Calculated properties

Within rev-vdW-DF2//r2SCAN+rVV10, the etch step *CoF + *F → CoF2(g) (the Co is an adatom, and takes F from the terrace) on Co(0001) with 10.7 F/nm² on the terrace (0.84 nm² cell) (remark: not checked against measurements) is found to have a ΔEr for forming the adsorbed products, before they desorb of -0.36 eV and an E_rxn to the adsorbed product (lowest-energy configuration found) of -0.75 eV.